Relaxed structures from a DFT study of the reaction H2* → 2 H* on Al-terminated γ-TiAl(110) precovered with 10.2 CH3 per nm²

They can include metastable forms and reference structures, such as a clean host or a free molecule. Learned potentials proposed many of the starting structures, and made any amorphous part.

A slab (Al48C14H42Ti36), relaxed in rev-vdW-DF2 with the first 48 atoms held:
140
Lattice="12.1905 0 0 -4.0635 11.2331 0 0 0 25" pbc="T T F"
Al 0 1.404 6
Al 4.064 1.404 6
Al 8.127 1.404 6
Al 0 4.212 6
Al 4.064 4.212 6
Al 8.127 4.212 6
Al 0 7.021 6
Al 4.064 7.021 6
Al 8.127 7.021 6
Al 0 9.829 6
Al 4.064 9.829 6
Al 8.127 9.829 6
Ti 2.032 0 7.404
Ti 6.095 0 7.404
Ti 10.159 0 7.404
Ti 2.032 2.808 7.404
Ti 6.095 2.808 7.404
Ti 10.159 2.808 7.404
Ti -2.032 5.617 7.404
Ti 2.032 5.617 7.404
Ti 6.095 5.617 7.404
Ti -2.032 8.425 7.404
Ti 2.032 8.425 7.404
Ti 6.095 8.425 7.404
Al 0 1.404 8.808
Al 4.064 1.404 8.808
Al 8.127 1.404 8.808
Al 0 4.212 8.808
Al 4.064 4.212 8.808
Al 8.127 4.212 8.808
Al 0 7.021 8.808
Al 4.064 7.021 8.808
Al 8.127 7.021 8.808
Al 0 9.829 8.808
Al 4.064 9.829 8.808
Al 8.127 9.829 8.808
Ti 2.032 0 10.212
Ti 6.095 0 10.212
Ti 10.159 0 10.212
Ti 2.032 2.808 10.212
Ti 6.095 2.808 10.212
Ti 10.159 2.808 10.212
Ti -2.032 5.617 10.212
Ti 2.032 5.617 10.212
Ti 6.095 5.617 10.212
Ti -2.032 8.425 10.212
Ti 2.032 8.425 10.212
Ti 6.095 8.425 10.212
Al 8.115 1.39 11.563
Al 4.108 4.178 11.609
Al 8.101 4.211 11.587
Al 4.09 7.022 11.587
Al 8.083 7.056 11.609
Al 4.075 9.844 11.563
Al -0.016 1.439 11.696
Al 4.092 1.387 11.662
Al 0.01 4.25 11.728
Al -0.01 6.984 11.728
Al 0.015 9.794 11.697
Al 8.098 9.847 11.661
Ti 2.031 0 12.968
Ti 10.117 0.008 13.008
Ti 2.111 2.833 13.008
Ti 6.166 2.793 12.994
Ti 10.046 2.844 12.986
Ti 2.24 5.609 13.02
Ti 6.095 5.617 13.001
Ti 9.95 5.625 13.02
Ti -2.112 8.4 13.008
Ti 2.146 8.389 12.986
Ti 6.025 8.44 12.994
Ti 2.074 11.226 13.008
Al 8.211 1.396 14.269
Al 3.979 9.837 14.27
Al 0.145 1.429 14.516
Al -0.148 9.804 14.517
Al 4.225 4.236 14.577
H -1.152 5.107 14.647
H 1.153 6.125 14.648
Al 7.965 6.998 14.578
H 10.921 3.312 14.7
Al 8.017 4.192 14.708
Al 4.172 7.042 14.708
H 1.265 7.92 14.698
C 10.279 4.261 14.752
C 1.91 6.973 14.752
H 5.54 0.494 14.907
C 6.229 1.394 14.9
H 5.567 2.329 14.877
H 6.623 8.905 14.877
C 5.961 9.84 14.9
H 6.65 10.741 14.906
Al 2.914 1.282 15.091
Al -2.917 9.951 15.09
Al 1.562 3.832 15.266
Al -1.563 7.401 15.267
H 10.065 4.281 15.832
H 2.124 6.955 15.832
H 6.558 1.416 15.957
H 5.633 9.818 15.957
C -0.509 1.551 16.449
C 0.509 9.683 16.448
H 11.114 2.473 16.633
C 4.526 4.268 16.584
C 7.665 6.965 16.585
H 1.074 8.759 16.632
H 11.003 0.713 16.669
C 7.984 3.657 16.664
C 4.207 7.576 16.665
H 1.189 10.519 16.668
H 8.583 2.741 16.824
H 5.28 5.042 16.786
H 6.911 6.191 16.787
H 3.609 8.493 16.825
H 4.926 3.312 16.944
H 7.264 7.92 16.944
C 3.328 1.313 17.043
H 6.973 3.462 17.044
H 5.218 7.768 17.045
C -3.331 9.921 17.042
C 1.088 4.339 17.114
C -1.089 6.895 17.115
H 4.412 1.276 17.229
H 0.307 1.516 17.186
H 3.648 4.504 17.201
H 8.542 6.73 17.202
H -0.306 9.721 17.186
H 7.777 9.956 17.232
H 0.003 4.41 17.262
H 8.42 4.434 17.313
H -0.004 6.824 17.264
H 3.769 6.799 17.314
H 1.534 5.296 17.421
H -1.535 5.938 17.423
H 2.893 0.437 17.539
H 2.948 2.212 17.541
H -2.947 9.023 17.541
H -2.897 10.799 17.536
H 1.454 3.567 17.807
H -1.455 7.668 17.807
